Calculated properties

Formula & Space group & Case & Method & E$_{vac}$ − E$_{VBM}$ [eV] & experiment \\
\hline
SnGe4STe4 & Cm & (010) surface, 6.3 Å film & HSE06@PBE & 5.13 & - \\
BP & - & neutral boron-on-phosphorus antisite (B$_{\mathrm{P}}$) in a sheet, periodic cell with 32 atoms & GGA-PBE & 5.36 & - \\
4H-SiC(10$\bar{1}$0) & - & hydrogen-terminated film, 10.7 Å thick & HSE06@PBE & 5.58 & - \\
MgCdZnO$_3$(010) & Cm, #8 & film thickness 10.0 Å & r2SCAN+D3(BJ) & 5.88 & - \\
beta-InSe & P63/mmc & sheet, 1 layer & PBE+D3(BJ) & 5.99 & - \\
ordered Mg$_{0.5}$Zn$_{0.5}$Se & - & (11$\bar{2}$0)-oriented slab, approximately 8 Å thick, {110} in cubic notation & GGA-PBE & 5.96 & - \\
ZnSnSb2 & I-42d & (110) surface, 4.4 Å film & GGA-PBEsol & 4.80 & - \\
half-Heusler LiZnN(110) & - & film thickness 8.6 Å & HSE06@PBE & 4.75 & - \\
AlTaO$_4$(110) & I4$_1$md, #109 & film thickness 6.9 Å & GGA-PBE & 7.96 & - \\
HfSnSe$_4$ & C2/m, #12 & isolated sheet, 2 ML & r2SCAN meta-GGA & 6.06 & - \\
SnGe$_4$Si(010) & Imm2, #44 & hydrogen-terminated film, 8.2 Å thick & GGA-PBE & 4.36 & - \\
wurtzite ZnTe & P63mc & (11-20) surface, 8.7 Å film & GGA-PBE & 5.39 & ZnTe (cubic): ionisation energy 5.76 eV (298 K, photoelectric threshold) \\